Calculations on the reaction Mo(CO)6 → Mo(CO)5* + CO at a full inhibitor layer of methanesulfonic acid (bound by MeSO3H + OH* → CH3SO3* + H2O; 3.4 per nm²), less one molecule per cell, on OH-terminated amorphous SiO2 (4.1 OH nm⁻²) (simulation cell cross-section 1.45 nm²) with optB88-vdW//r2SCAN+rVV10 (remark: not checked against measurements; one patch of a glass that a learned potential made; the slab has a lower form) yield a transition-state energy (relative to the separated reactants) of 0.31 eV, an activation barrier (from the adsorbed state) of 1.43 eV, a shift of the transition-state energy by the inhibitor (inhibited less uninhibited surface, each at its best site) of 0.17 eV, a reaction energy (from the separated reactants to the adsorbed products) of 0.25 eV and a reaction energy (from the separated reactants to the separated products) of 0.58 eV.
With HSE06 on r2SCAN geometries, we obtain for an H atom (neighbours Zn at 1.68 Å (which has 3 O), Ga at 1.77 Å (3 O); nearest O at 2.54 and 2.74 Å) at an O vacancy holding one H (charge 0; as H on metal; the missing O was bonded to 1 Ga and 3 Zn; nearest metals Ga at 1.6 Å, Zn at 2.0 Å, Zn at 2.1 Å, Zn at 2.8 Å and Ga at 3.2 Å) in gallium zinc oxide (amorphous, 1 Ga per 5 Zn) (remark: not checked against measurements; a learned potential made the glass; this form is never the stable one in HSE06) an isotropic ¹H hyperfine coupling of 205 MHz, a principal ¹H hyperfine value (smallest in size) of 199 MHz, a principal ¹H hyperfine value (middle in size) of 201 MHz and a principal ¹H hyperfine value (largest in size) of 216 MHz.
Calculations on perovskite (SrTiO3)_8 containing 7 substitutional Sn at Ti positions (one special quasirandom structure, stress-free, space group P-1) with r2SCAN+rVV10 (remark: not checked against measurements) yield a largest displacement of O from its ideal site of 0.44 Å.
With HISS, we obtain for a substitutional C impurity at the O site in beta-gallium(III) oxide in #12 (O site type: 3 × Ga at mean 1.91 Å, spin polarization 0 μB at q = +2 and 1 μB at q = +1, metastable minimum used for q = +1) (remark: one charge is never the lowest (negative U); such values missed their lab check) a relaxation energy (charge +2, from the geometry of charge +1) of 1.50 eV, a Huang Rhys factor (charge +2, from the geometry of charge +1) of 37, an effective phonon energy (charge +2, along the +2/+1 configuration coordinate) of 36 meV, a relaxation energy (charge +1, from the geometry of charge +2) of 1.40 eV, a Huang Rhys factor (charge +1, from the geometry of charge +2) of 37 and an effective phonon energy (charge +1, along the +2/+1 configuration coordinate) of 33 meV.
With rev-vdW-DF2, we obtain for the reaction Si(CH3)(OH)* → SiCH3* + OH* on Ru(0001) (remark: not checked against measurements) a reaction energy (each species adsorbed separately) of 0.18 eV.
Calculations on a substitutional W impurity at the Nb site in ferroelectric LN with DD-RSH-CAM yield a distance from the W atom to its nearest neighbour, O (charge -2) of 1.95 Å and a displacement of the W atom from the lattice site (charge -2) of 0.14 Å.
With DFT-r2SCAN, we obtain for a substitutional Si impurity at the Be site in bromellite (beryllia) (electrically neutral) a displacement of Si from the lattice site of 0.39 Å.
Calculations on orthorhombic zirconium(IV) nitride with RPBE//rev-vdW-DF2 (remark: not checked against measurements) yield a harmonic free energy of formation at 200 °C (from solid Zr and N2 gas at 1 bar) of -1.101 eV/atom, a harmonic free energy of formation at 300 °C (from solid Zr and N2 gas at 1 bar) of -1.048 eV/atom and a harmonic free energy of formation at 400 °C (from solid Zr and N2 gas at 1 bar) of -0.995 eV/atom.
Calculations on gaseous Re(OH)3⁻ (quartet, anion of: trihydroxorhenium) with ωB97X-D3(BJ) yield a Hirshfeld charge on the Re atom of -0.03 e, a least positive Hirshfeld charge on one hydroxo ligand of -0.33 e, a most positive Hirshfeld charge on one hydroxo ligand of -0.32 e, a Hirshfeld spin population on the Re atom of 2.66, a lowest Hirshfeld spin population on one hydroxo ligand of 0.07 and a highest Hirshfeld spin population on one hydroxo ligand of 0.14.
With PBE0-D3(BJ)//ωB97X-D3(BJ), we obtain for the gas-phase dissociative electron attachment e⁻ + ZrCl3(OtBu) → ZrCl3 + OtBu⁻ (remark: not checked against measurements) a thermochemical threshold energy at 0 K of 3.36 eV.
With ωB97M-V//ωB97X-D3(BJ), we obtain for the gas-phase dissociation SnH2(NH2)⁺ → SnH(NH2) + H⁺ (remark: not checked against measurements) a dissociation energy at 0 K of 8.03 eV.
Calculations on oxygen solute at the Σ3[1-10](112) symmetrical tilt grain boundary in body-centered cubic molybdenum (substitutional at a Mo site 0.2 Å from the GB plane, one solute per 0.73 nm²) with DFT-r2SCAN (remark: this method missed its lab check; the solute relaxes over 1 Å off that site) yield a segregation energy from an interstitial site in bulk Mo (negative if bound) of -0.18 eV.
With B2GP-PLYP-D3(BJ)//ωB97X-D3(BJ), we obtain for electron-impact cracking of TaF2(NH2) gas to TaF2⁺ + NH2 + 2e⁻ (remark: not checked against measurements) a thermochemical threshold energy at 0 K of 12.60 eV.
With HSE06-D3(BJ)//r2SCAN+rVV10, we obtain for the etch step H(g) → H (on the site's neighbour Si), with none of the surface's bonds parted (the first reaction of H• near the Si-Si back bond of (*Si)2SiH2; once the site has reacted with 1 H2) on Si0.5Ge0.5(100)-(2×1), with one H on each dimer atom (at a site with one Si that starts bonded to Si at 2.35, Si at 2.36, Si at 2.39 and Ge at 2.41 Å, 1.22 nm² cell) (remark: its k-points omit Γ, so the gap may be too wide; one random arrangement of the alloy) a calculated gap of the thin slab with its surface states (before the step) of 2.15 eV, a highest occupied level of the slab (before the step, relative to vacuum) of -5.28 eV, a lowest unoccupied level of the slab (before the step, relative to vacuum) of -3.13 eV and a calculated gap of the thin slab with its surface states (with the products adsorbed) of 0.81 eV.
With HSE06 on r2SCAN+rVV10 geometries, we obtain for wurtzite Zn0.67Mg0.33O with Ti on 2.08% of the cation sites and compensating vacancies on 2.08% of the cation sites (stress-free, one quasi-random Zn30Mg16TiO48 cell, lowest unconstrained path found for polarization reversal in 48 formula units) a calculated band gap (at the transition state) of 3.28 eV.
With rev-vdW-DF2, we obtain for the reaction Al(EtCp)(CH3)* → Al(CH3)* + (EtCp)* on Al/Co-terminated CoAl(110) a Al-C distance in the transition state (breaking bond) of 2.68 Å, a magnitude of the transition state's imaginary frequency (rigid slab) of 163 cm-1, a net Bader charge on the adsorbate in the transition state of 0.03 e and a zero-point correction to the forward barrier of 0.01 eV.